Task: estimate the r2SCAN meta-GGA result for the (104) surface of SrCa3Pt (space group Pbcm).
Answer: surface formation energy 0.5 J m-2

Q: What does r2SCAN meta-GGA give for the B2 CdO(310) surface?
A: The surface formation energy is 0.7 J m-2.
Measurements on CdO (Fm-3m) find a mean surface energy of 0.5 J/m² (rough surface enthalpy from heat of dissolution of powder, heat of solution calorimetry).

Task: estimate the r2SCAN meta-GGA result for tetragonal Y4In2O (space group I4/mmm, tetragonal).
Answer: contribution of {001} to the surface area of the equilibrium crystal shape (ECS) 32 %

Q: What does r2SCAN meta-GGA give for Ti7SiN8 (space group Fm-3m)?
A: The crystal density is 5.32 g/cm³, the energy above the convex hull of competing phases is 175 meV/atom, the atomization energy per atom is 6.40 eV atom⁻¹ and the density of states at the Fermi level is 0.48 per eV per atom.

Q: What does r2SCAN meta-GGA give for HfFeSi2 (space group Immm) (remark: the magnetic order is undecided)?
A: The maximum on-site magnetic moment is 1.82 Bohr magnetons, the μ_0M_s is 0.00 T, the magnitude of the spin polarization at the Fermi level is 0.00 % and the ferromagnetic stabilization energy relative to the lowest competing magnetic order is -9 meV per magnetic atom.

Q: What does r2SCAN meta-GGA give for monoclinic ZnSnO2 (space group C2/m, monoclinic)?
A: The magnetic moment per atom is 0.0 μB per atom.

Q: What does r2SCAN+rVV10 give for tetragonal GeTe2 (space group I-42d, tetragonal)?
A: The computed lowest direct bandgap is 1.17 eV.

Task: estimate the a search for hops corrected in HSE06 (with a learned potential, which alone relaxed some or all structures) result for orthorhombic Ni2AlO2(BO3) (space group Pbam, orthorhombic) (remark: here with no correction for the supercell's size).
Answer: V_O hopping barrier E_mig for the easiest percolating pathway at the HSE06 level 1.56 eV

Q: What does the study of doping limits (r2SCAN, against HSE06's band edges) give for clinopyroxene ZnSiO3?
A: The n-type doping limit (E_CBM − EF) is 0.70 eV.

Task: estimate the r2SCAN meta-GGA result for La28Pd11As (space group Cm).
Answer: ΔHf -0.6 eV atom⁻¹

Q: What does r2SCAN meta-GGA give for monoclinic Cu5Si2S7 (space group Cc, monoclinic)?
A: The shear modulus of elasticity is 35 GPa and the Young modulus is 93 GPa.

Task: estimate the r2SCAN meta-GGA result for tetragonal NiAl2 (space group I4/mmm, tetragonal).
Answer: volume 15 Å³ per atom

Q: What does r2SCAN meta-GGA give for the cubic HfB12(111) surface (space group Fm-3m, cubic)?
A: The surface formation energy is 3.0 J m-2.

Q: What does r2SCAN+rVV10 give for the (101) surface of Ge5Te4S (space group Imm2)?
A: The surface formation energy is 0.3 J m-2.

Task: estimate the r2SCAN meta-GGA result for rhombohedral Gd2NiRu3 (space group R-3m, rhombohedral).
Answer: computed Eg 0.0 eV

Q: What does HSE06 hybrid DFT give for CdAs2 (space group P43212)?
A: The computed lowest direct bandgap is 1.49 eV, the bandgap calculated with spin–orbit coupling (SOC) is 1.44 eV, the crystal density is 5.26 g/cm³ and the energy above the convex hull of competing phases is -42 meV/atom.
When CdAs2 (I4122) is measured, the band gap is 1.0 eV (approximate value, crystalline). When CdAs2 (tetragonal, I4122) is measured, the density is 5.88 g/cm³.

Task: estimate the r2SCAN meta-GGA result for a neutral Sr vacancy in Sr2AgGe2 (space group C2/m).
Answer: ΔM_tot per vacancy 0.00 Bohr magnetons

Task: estimate the GGA-PBEsol result for triclinic Ba7ZrTa16O48 (space group P1, triclinic).
Answer: volume 15 Å³ per atom

Q: What does r2SCAN+rVV10 give for the tetragonal ordered CuIn0.5Ga0.5Te2(100) surface (space group I-4, tetragonal)?
A: The surface formation energy is 0.7 J m-2.

Task: estimate the r2SCAN meta-GGA result for cubic GaCr4S8 (space group F-43m, cubic).
Answer: crystal density 3.68 g/cm³, energy above the convex hull of competing phases 13 meV/atom, atomization energy per atom 4.06 eV atom⁻¹ and density of states at the Fermi level 0.72 per eV per atom

Q: What does r2SCAN meta-GGA give for orthorhombic SrY2Se4 (space group Pnma, orthorhombic)?
A: The magnetic moment per atom is 0.0 μB per atom.

Q: What does r2SCAN+rVV10 give for tetragonal Ba5GaI4 (space group I4/m, tetragonal)?
A: The ΔHf is -1.4 eV atom⁻¹.

Q: What does r2SCAN+rVV10 give for the tetragonal RuAl3(001) surface (space group P4_2/mnm, tetragonal) (remark: may be polar)?
A: The surface formation energy is 2.1 J m-2.

Q: What does r2SCAN meta-GGA give for monoclinic NiRhGe2 (space group P2_1/m, monoclinic)?
A: The bulk elastic modulus is 160 GPa.